DFT results

compound; space group; case; theory; remark; result
dissociation of C₆F₆⁻ into C₆F₅⁻ and F in the gas phase; -; parent molecule: hexafluorobenzene; ωB97M-V//ωB97X-D3(BJ); not checked against measurements; dissociation energy at 0 K 2.51 eV
ReCoB; Pnma; r2SCAN structure, axes b < a < c; PBEsol; -; average Fermi velocity 2.33 ×10⁵ m/s